1. ordered CsIn0.5Al0.5Br2Cl (I4/mmm), (100) surface, film thickness 11.9 Å: DFT-PBEsol (remark: doubtful: the cell's symmetry or starting geometry may have kept it from a lower structure) E_vac − E_VBM 5.32 eV
2. gamma-InSe (R3m), 2D form, 2-layer stack: DFT (LDA) E_vac − E_VBM 5.70 eV
3. Mo2ZrO8 (P-3m1), 2D form, 1 ML: DFT (LDA) E_vac − E_VBM 9.10 eV
4. Al3P2As (P3m1), (11-20) surface, 9.8 Å film: hybrid DFT (HSE06) E_vac − E_VBM 6.05 eV
5. SnSe2, Zr substituting for Sn in a sheet, 1 in 12: hybrid DFT (HSE06) E_vac − E_VBM 6.51 eV
6. ordered Bi2Te1.5Se1.5, neutral tellurium-on-selenium antisite (TeSe) (3-fold site) in a sheet, 20-atom supercell: DFT (r2SCAN) (remark: doubtful) E_vac − E_VBM 5.87 eV
7. ordered Sb2S1.5Te1.5 (Cm), 2D form, 1 ML: PBE+D3(BJ) E_vac − E_VBM 5.07 eV
8. Sn3C2Ge (P3m1), (11-20) surface, 7.5 Å film: DFT-PBEsol E_vac − E_VBM 4.45 eV
9. ordered Mg0.5Zn0.5Se, (11-20)-oriented film, film thickness ~8 Å, {110}-oriented with respect to the parent cubic axes: hybrid DFT (HSE06) E_vac − E_VBM 6.62 eV
10. ordered ZnS0.5Se0.5 (P3m1), (11-20) surface, film thickness 7.7 Å: DFT (LDA) E_vac − E_VBM 6.11 eV
11. GaAlP2 (R3m), (11-20) surface, 5.8 Å film: DFT-PBE E_vac − E_VBM 5.58 eV
12. ThAgPO, (100) film, about 8 Å thick (on the ordered crystal's own axes), with Hf for the outermost Th: DFT-PBEsol E_vac − E_VBM 4.01 eV
13. vacancy-ordered double perovskite ZrCs2I6, (111) surface, film thickness 6.7 Å: DFT-PBEsol E_vac − E_VBM 5.71 eV
14. InSbSe3 (R3m), 2D form, 2-layer stack: PBE+D4 (remark: doubtful) E_vac − E_VBM 4.89 eV
15. VNbO5 (Cm), (010) surface, film thickness 5.5 Å: HSE03 E_vac − E_VBM 7.44 eV
16. GaN, (10-10) surface, film thickness 8.3 Å: vdW-DF-cx E_vac − E_VBM 5.66 eV [experiment: GaN (P63mc): ionisation energy 7.5 eV (p-type; sum of electron affinity and band gap)]